TS2 (aqueous In–P cleavage by OH⁻, In(OH)2(H2O)-PH2 cluster model of InP), 6 further explicit waters, etchant at 1 mol/L, hydrolysis; at this point: H transfer | B3LYP-D4/C-PCM | In-P distance (bond to the leaving group) 4.500 Å | magnitude of the imaginary frequency 1203 cm-1